Computed values

formula & space group & functional & remark & E$_{mix}$ (ref. Sc$_2$Te$_3$ and Sc$_2$Se$_3$, both R-3c) [meV atom⁻¹] \\
\hline
ordered Sc$_2$Te$_{2.5}$Se$_{0.5}$ & C2 & OFR2 & doubtful: it includes the strain energy of another functional's geometry & 13.08 \\